First-principles data

Compound & Symmetry & Case & Theory & Remark & E$_{surf}$ [J/m2] \\
\hline
PtNiSi$_2$ & Pmn2$_1$, no. 31 & (010) slab, thickness t = 16.2 Å & r²SCAN & - & 1.93 \\
AlFe$_2$Si & Fm$\bar{3}$m, no. 225 & (110) slab, thickness t = 3.9 Å & LDA & doubtful: it includes the strain energy of another functional's geometry & 2.73 \\
rock-salt SrTe & Fm-3m & (110) surface, 9.5 Å film & PBE & - & 0.55 \\
Ga$_3$AlP$_3$As & R3m, no. 160 & (11$\bar{2}$0) slab, thickness t = 9.7 Å & PBE & doubtful: it includes the strain energy of another functional's geometry & 0.75 \\
AlB$_3$N$_3$P & Cm, no. 8 & (010) slab, thickness t = 4.2 Å & vdW-DF-C09 & doubtful: it includes the strain energy of another functional's geometry & 1.75 \\
MgScGaO$_4$ & R3m, no. 160 & (11$\bar{2}$0) slab, thickness t = 8.2 Å & PBE & doubtful: it includes the strain energy of another functional's geometry & 1.17 \\
NaGaTe2(101) slab & I4/mcm, no. 140 & 7.8 Å film & PET-OMat-S (machine-learned potential) & - & 0.29 \\
TaVO$_5$ & P2$_1$/m, no. 11 & (010) slab, thickness t = 9.3 Å & r²SCAN & - & 0.80 \\
PtPdSi & P$\bar{6}$2m, no. 189 & (10$\bar{1}$0) slab, thickness t = 11.1 Å & PET-OMAD-S (machine-learned potential) & - & 1.83 \\
Ti$_3$Cr$_2$N$_5$ & C2/m, no. 12 & (100) slab, thickness t = 4.3 Å & PBEsol & - & 2.83 \\
PdTeSe & P3m1, no. 156 & (11$\bar{2}$0) slab, thickness t = 9.8 Å & PBEsol & - & 0.76 \\
PtCuSn$_2$ & Pnnm, no. 58 & (010) slab, thickness t = 14.1 Å & PET-OMat-S (machine-learned potential) & - & 0.79 \\
FeSb$_2$ (iron diantimonide) & Pnnm, no. 58 & (110) slab, thickness t = 8.6 Å & WC & doubtful: it includes the strain energy of another functional's geometry & 1.25 \\
Fe$_2$GeSi & Pmn2$_1$, no. 31 & (010) slab, thickness t = 16.5 Å & PBEsol & - & 2.26 \\
MgPbO$_2$ & P4/nmm, no. 129 & (100) slab, thickness t = 6.0 Å & PBEsol & - & 0.77 \\
TiIrSi$_2$ & Pmc2$_1$, no. 26 & (010) slab, thickness t = 9.3 Å & PET-OMAD-S (machine-learned potential) & - & 1.62 \\